With r2SCAN molecular dynamics, we obtain for the recoil ejection of Ru from the surface of clean (101̄0)-oriented ruthenium surface (outward impulse perpendicular to the surface on the uppermost Ru atom with 8 Ru–Ru bonds to the slab, recoil energy 8.388 eV, 0 K cell of area 0.92 nm², single simulation) a m(Ru) within the atomic spheres at t = 14.47 fs of 1.97 Bohr magnetons, a m(Ru) within the atomic spheres at t = 26.91 fs of 2.58 Bohr magnetons, a m(Ru) within the atomic spheres at t = 43.72 fs of 2.89 Bohr magnetons, a m(Ru) within the atomic spheres at t = 63.71 fs of 2.93 Bohr magnetons, a m(Ru) within the atomic spheres at t = 84.07 fs of 2.98 Bohr magnetons and a m(Ru) within the atomic spheres at t = 114.57 fs of 3.12 Bohr magnetons.